Computed values

DFT-r2SCAN gives ZnInGaO4 (R3m) (ordered model, (1 Ga + 3 Zn)-coordinated O site) an on-site force constant of O (softest direction) of 13.2 eV/Å² and an on-site force constant of O (intermediate direction) of 13.2 eV/Å².